Calculated properties

Mg3Y3Ir2Au [P-62m] by HSE06 -> electronic DOS in a window of about ±0.2 eV centered on the Fermi energy 0.499 states/eV per atom
GeNO<sub>2</sub> [Pm, monoclinic] by HSE06+D3(BJ) -> calculated maximum gap around the Fermi energy 5.468 eV, calculated energy of the lowest unoccupied state relative to the highest occupied state 5.468 eV
(110)-oriented Heusler ScPd<sub>2</sub>Sn surface [Fm-3m, cubic], 6.9 Å thick by r2SCAN+SOC -> electronic DOS in a window of about ±0.2 eV centered on the Fermi energy 0.448 states/eV per atom
ordered Zr<sub>0.625</sub>Ti<sub>0.375</sub>N [P4/mmm, tetragonal], W substituting for Zr (site 1 of 3), doped with 20% tungsten by PBEsol -> electronic DOS in a window of about ±0.4 eV centered on the Fermi energy 0.412 states/eV per atom
(010)-oriented RaMg<sub>2</sub>S<sub>3</sub> surface [Immm, orthorhombic], 10.4 Å thick by PET-MAD-S 1.6 (machine-learned potential) -> surface energy 0.5 J m⁻²
MgZn2-type ZrRe<sub>2</sub> by r2SCAN -> volume 17 Å^3/atom
In2S3 [Pbam], sheet, 1 layer by mTASK -> E<sub>vac</sub> − E<sub>CBM</sub> 3.6 eV
L12 MnNi<sub>3</sub> [Pm-3m, cubic], Sc substituting for Ni, on 1 of 24 sublattice sites by BEEF-vdW (remark: doubtful) -> total magnetic moment per cell 37.13 Bohr magnetons
(311)-oriented L12 TiCo<sub>3</sub> surface [Pm-3m, cubic], 4.3 Å thick by r2SCAN+rVV10 (remark: doubtful) -> electronic DOS in a window of about ±0.2 eV centered on the Fermi energy 0.695 states/eV per atom, spin polarization near E<sub>F</sub> -42.53 %, largest single-site spin moment (m<sub>max</sub>) 1.874 Bohr magnetons
(100)-oriented Zr<sub>2</sub>AlSi<sub>2</sub> surface [Immm, orthorhombic], 5.8 Å thick by BEEF-vdW (remark: doubtful: it includes the strain energy of another functional's geometry) -> surface energy 1.9 J m⁻²
MgScIrPt [P4mm, tetragonal], Zn substituting for Mg, on 1 of 8 sublattice sites by HSE06 -> substitution energy 0.4 eV
Ti<sub>3</sub>AgS<sub>6</sub> [P-31c, trigonal], neutral Ag-on-Ti antisite (site 1 of 2), 40-atom simulation cell by BEEF-vdW -> electronic DOS in a window of about ±0.4 eV centered on the Fermi energy 0.483 states/eV per atom